Computed values

With scalar-relativistic PBE0, we obtain for an isolated neutral Sn–Te atom pair (lowest-energy electronic solution found, vs. two non-interacting atoms) (remark: not checked against measurements) a V(r = 0.35 Å) of 9501.9 eV, a V(r = 0.4 Å) of 6640.4 eV, a V(r = 0.45 Å) of 4824.3 eV, a V(r = 0.5 Å) of 3579.4 eV, a V(r = 0.6 Å) of 2028.4 eV and a V(r = 0.7 Å) of 1188.3 eV.

With scalar-relativistic CCSD(T), we obtain for an isolated neutral Be–Nb atom pair (lowest-energy electronic solution found, vs. two non-interacting atoms) (remark: not checked against measurements) a V(r = 0.35 Å) of 1009.1 eV, a V(r = 0.4 Å) of 715.3 eV, a V(r = 0.45 Å) of 517.7 eV, a V(r = 0.5 Å) of 383.1 eV, a V(r = 0.6 Å) of 222.8 eV and a V(r = 0.7 Å) of 136.8 eV.

With scalar-relativistic LDA, we obtain for an isolated neutral Li–V atom pair (lowest-energy electronic solution found, vs. two non-interacting atoms) (remark: not checked against measurements) a V(r = 0.7 Å) of 66.83 eV, a V(r = 0.8 Å) of 41.28 eV, a V(r = 0.9 Å) of 25.28 eV, a V(r = 1 Å) of 15.53 eV, a V(r = 1.1 Å) of 9.778 eV and a V(r = 1.2 Å) of 6.463 eV.

With scalar-relativistic Hartree-Fock, we obtain for an isolated neutral Ne–Ag atom pair (lowest-energy electronic solution found, vs. two non-interacting atoms) (remark: not checked against measurements) a V(r = 1.8 Å) of 2.751 eV, a V(r = 2 Å) of 1.346 eV, a V(r = 2.2 Å) of 0.712 eV, a V(r = 2.4 Å) of 0.403 eV, a V(r = 2.6 Å) of 0.240 eV and a V(r = 2.8 Å) of 0.149 eV.

Calculations on an isolated neutral Ti–Ge atom pair (lowest-energy electronic solution found, vs. two non-interacting atoms) with scalar-relativistic MP2 (remark: not checked against measurements; less sure, as one determinant describes the pair poorly) yield a V(r = 1.3 Å) of 26.61 eV and a V(r = 1.4 Å) of 17.22 eV.

With scalar-relativistic PBE0, we obtain for an isolated neutral Zr–Ru atom pair (lowest-energy electronic solution found, vs. two non-interacting atoms) (remark: not checked against measurements) a V(r = 0.7 Å) of 857.7 eV, a V(r = 0.8 Å) of 513.6 eV, a V(r = 0.9 Å) of 302.1 eV, a V(r = 1 Å) of 177.3 eV, a V(r = 1.1 Å) of 103.9 eV and a V(r = 1.2 Å) of 59.92 eV.

With scalar-relativistic ωB97M-V, we obtain for an isolated pair of neutral Kr and Lu atoms (lowest electronic state found, relative to the separate atoms) (remark: not checked against measurements) a V(r = 3.75 Å) of 0.006 eV.

Calculations on an isolated neutral Cu–Rh atom pair (lowest-energy electronic solution found, vs. two non-interacting atoms) with scalar-relativistic r2SCAN (remark: not checked against measurements) yield a V(r = 0.7 Å) of 576.1 eV, a V(r = 0.8 Å) of 335.2 eV, a V(r = 0.9 Å) of 203.4 eV, a V(r = 1 Å) of 125.5 eV, a V(r = 1.1 Å) of 77.38 eV and a V(r = 1.2 Å) of 47.41 eV.